{"formula": "Ba4Ge2O", "sg": "P21/m, monoclinic", "xc": "r²SCAN", "remark": "elastically unstable", "D_calc [g/cm³]": 4.84}
{"formula": "C5H8BF3N2", "sg": "P21/m, monoclinic", "xc": "r²SCAN+rVV10", "D_calc [g/cm³]": 1.63}
{"formula": "LaSr5", "sg": "Amm2, orthorhombic", "xc": "r²SCAN", "D_calc [g/cm³]": 3.02}
{"formula": "K4Mn3F12", "sg": "I41/amd", "xc": "r²SCAN+U", "D_calc [g/cm³]": 3.20}
{"formula": "beta-Ti4Bi2O11", "xc": "r²SCAN", "D_calc [g/cm³]": 6.29, "measured": "Ti4Bi2O11 (C2/c): density = 6.1 g/cm³ (single crystal, pycnometric)"}
{"formula": "Sr2Cu3ZnSn4", "sg": "P-4m2", "xc": "r²SCAN", "D_calc [g/cm³]": 6.69}
{"formula": "CaIrPdSn2", "sg": "P4/nmm", "xc": "r²SCAN", "D_calc [g/cm³]": 8.68}
{"formula": "IrFeSr4O8", "sg": "Cmmm, orthorhombic", "xc": "r²SCAN+U", "D_calc [g/cm³]": 6.23}